Computed values

When monoclinic LaIrB in P2₁/c, no. 14 (temperature: 1200) is calculated with PET-MAD corrected by r2SCAN, the maximum minus minimum axial CTE (300–1200 K, MD with a DFT-corrected MLIP) is 10.5 ppm/K.